DFT results

hexagonal GaN(10-10)/tetragonal Sr3SiO5(110) was studied in r²SCAN+rVV10, where its work per unit area to separate the interface into two free surfaces equals 1.19 J/m^2, its minimum atom–atom distance between film and substrate equals 1.86 Å and its dipole-induced potential shift at the interface equals 1.91 eV.

Mn4Fe10AlB4 in P-4m2 was studied in r²SCAN, where its ΔEf equals -0.2 eV per atom.

Within r²SCAN+rVV10 with HSE06 band edges, C2/m Ga2O3(100) on Fd-3m CoCr2O4(100) is found to have a valence band offset Ev(Ga2O3) − Ev(CoCr2O4) of -0.196 eV and a conduction band offset Ec(Ga2O3) − Ec(CoCr2O4) of 0.118 eV.

orthorhombic BaPd(010)/hexagonal AlN(10-10) was studied in r²SCAN+rVV10 with HSE06 band edges (remark: this method failed a lab check: a barrier's change between two metals on one substrate), where its n-SBH equals 3.07 eV and its p-SBH equals 2.58 eV.

Within r²SCAN, trigonal ZrGe2N4 in P-3m1 is found to have a negative of the reaction energy with solid Cu of 0.00 eV per Cu atom and a first-step mass gain due to Cu uptake of 0.0 %.

Within r²SCAN+rVV10, cubic ZnAl2O4(110)/tetragonal AlGaAs2(112) [zincblende (110)] is found to have a work per unit area to separate the interface into two free surfaces of 1.47 J/m^2, a minimum atom–atom distance between film and substrate of 1.79 Å and a dipole-induced potential shift at the interface of -0.397 eV.

hexagonal LaGa2(10-11)/cubic C(110), fit 2 was studied in r²SCAN+rVV10, where its minimum atom–atom distance between film and substrate equals 2.02 Å.

Within r²SCAN+rVV10 with HSE06 band edges, a W0.25Mo0.75Se2/WS2 heterobilayer (remark: this method failed a lab check: barrier for holes) is found to have a valence band offset Ev(WS2) − Ev(Mo0.75W0.25Se2) of -0.309 eV.

Ir(001) on Nb2O5(100) (B-type pentoxide structure) was studied in r²SCAN+rVV10 (remark: this method failed a lab check: a work of adhesion's change between two substrates), where its reversible work per unit area to separate the interface into two free surfaces equals 1.80 J/m^2, its adhesion work (no more than twice the surface energy of the metal) equals 1.80 J/m^2 and its Young's contact angle equals 120 degrees.

Within r²SCAN+rVV10 with HSE06 band edges, the 4H-CdBr2(0001) [4H polytype]/tetragonal BaS3(101) heterojunction is found to have a valence band offset Ev(CdBr2) − Ev(BaS3) of -2.95 eV and a conduction band offset Ec(CdBr2) − Ec(BaS3) of -1.51 eV.

the cubic ZnSe(100)/defect chalcopyrite ZnIn2Se4(100) heterojunction, fit 2 was studied in r²SCAN+rVV10 with HSE06 band edges, where its valence band offset Ev(ZnSe) − Ev(ZnIn2Se4) equals 0.171 eV and its conduction band offset Ec(ZnSe) − Ec(ZnIn2Se4) equals 0.697 eV.

Within HSE06 + SOC, the Ga0.4375In0.5625As/InP heterojunction, pseudomorphic on InP(001) is found to have a conduction band offset Ec(InP) − Ec(In0.5625Ga0.4375As) of 0.330 eV, a valence band offset Ev(In0.5625Ga0.4375As) − Ev(InP) of 0.453 eV, a calculated energy gap of Ga0.4375In0.5625As of 0.601 eV and a calculated energy gap of InP of 1.38 eV.

Within r²SCAN+rVV10, hexagonal Ba5As3Br in P6_3/mcm is found to have a shear modulus of elasticity of 10 GPa and a Young's modulus of 28 GPa.

TaSi2 on GaP(001) was studied in r²SCAN, where its interface energy E_int equals 1.54 J/m^2.

tetragonal MoO2(100)/cubic C(110) was studied in r²SCAN+rVV10, where its minimum atom–atom distance between film and substrate equals 1.39 Å.

rhombohedral GeTe(11-20)/cubic MgTe2(100) was studied in r²SCAN+rVV10, where its work per unit area to separate the interface into two free surfaces equals 0.284 J/m^2, its minimum atom–atom distance between film and substrate equals 2.70 Å and its dipole-induced potential shift at the interface equals -0.120 eV.

Within r²SCAN+rVV10 with HSE06 band edges, the monoclinic HfO2(10-1)/triclinic HfZrO4(101) [baddeleyite (-101)] heterojunction is found to have a valence band offset Ev(HfO2) − Ev(HfZrO4) of -0.000349 eV and a conduction band offset Ec(HfO2) − Ec(HfZrO4) of 0.297 eV.

the cubic SrTiO3(110)/trirutile-type Bi2MgO6(110) heterojunction was studied in r²SCAN+rVV10 with HSE06 band edges, where its valence band offset Ev(SrTiO3) − Ev(Bi2MgO6) equals 0.352 eV and its conduction band offset Ec(SrTiO3) − Ec(Bi2MgO6) equals 2.62 eV.

a film of PtRu on a-HfSiO4 was studied in r²SCAN (remark: a learned potential made the glass), where its work function of the metal surface exposed by separating the interface equals 5.00 eV and its rigid work of separation equals 0.891 J/m^2.

Within r²SCAN+rVV10 with HSE06 band edges, hexagonal WN(10-10)/tetragonal Cu2HgSiTe4(001) (remark: this method failed a lab check: a barrier's change between two metals on one substrate) is found to have an n-SBH of 0.595 eV and a p-SBH of 0.0981 eV.

zircon-type HfSiO4(110)/tetragonal BaHfN2(001) was studied in r²SCAN+rVV10, where its work per unit area to separate the interface into two free surfaces equals 0.377 J/m^2, its minimum atom–atom distance between film and substrate equals 2.89 Å and its dipole-induced potential shift at the interface equals 0.976 eV.

cubic RbF(100)/tetragonal BaHfN2(001), fit 2 was studied in r²SCAN+rVV10, where its work per unit area to separate the interface into two free surfaces equals 0.547 J/m^2, its minimum atom–atom distance between film and substrate equals 2.65 Å and its dipole-induced potential shift at the interface equals -0.854 eV.

Within r²SCAN+rVV10 with HSE06 band edges, the cubic Rb2O(111)/hexagonal MoTe2(0001) heterojunction is found to have a valence band offset Ev(Rb2O) − Ev(MoTe2) of 0.275 eV and a conduction band offset Ec(Rb2O) − Ec(MoTe2) of 1.81 eV.

Within r²SCAN, monoclinic CaGaGeN3 in Cc is found to have a calculated energy band gap of 3.1 eV.